Calculated properties

[PBEsol] bare Si(001) slab with the (2×1) reconstruction, band of the scissor of AsH2 bonded to Si (one mode per cell) at the reacting site after the step AsH3(g) → AsH2* + H* (at the two atoms of one dimer (bare Si and bare Ge)), 2.4 nm² cell (remark: the product may have lower forms): band position (harmonic approximation) = 925 cm⁻¹